DFT results

Q: What does r²SCAN shifted to the HSE06 gap give for Ca2CuZn2As3 in P63/mmc?
A: The calculated onset–gap separation (E_onset − E_gap) is 1.06 eV, the lowest photon energy with direct absorption coefficient α_dir ≥ 10 μm⁻¹ is 2.53 eV, the coefficient of direct absorption for 589 nm light is 4.9 per μm and the photovoltaic efficiency limit of a 0.5 μm film from direct optical transitions is 12.0 %.

Task: estimate the r²SCAN+U shifted to the HSE06 gap result for Na2Fe3(PO4)3 in C2/c.
Answer: calculated onset–gap separation (E_onset − E_gap) 0.01 eV, lowest photon energy with direct absorption coefficient α_dir ≥ 10 μm⁻¹ 1.10 eV, coefficient of direct absorption for 589 nm light 0.00 per μm and photovoltaic efficiency limit of a 0.5 μm film from direct optical transitions 14.2 %

Q: What does r²SCAN shifted to the HSE06 gap give for Na₂MnSe₃ in C2/m?
A: The calculated onset–gap separation (E_onset − E_gap) is 0.36 eV, the lowest photon energy with direct absorption coefficient α_dir ≥ 10 μm⁻¹ is 1.23 eV, the coefficient of direct absorption for 589 nm light is 36 per μm and the photovoltaic efficiency limit of a 0.5 μm film from direct optical transitions is 17.8 %.

Task: estimate the r²SCAN+rVV10 shifted to the HSE06 gap result for InTaOBr₂Cl₂ in C2.
Answer: calculated onset–gap separation (E_onset − E_gap) 0.50 eV, lowest photon energy with direct absorption coefficient α_dir ≥ 10 μm⁻¹ 2.62 eV, coefficient of direct absorption for 589 nm light 0.00 per μm and photovoltaic efficiency limit of a 0.5 μm film from direct optical transitions 9.4 %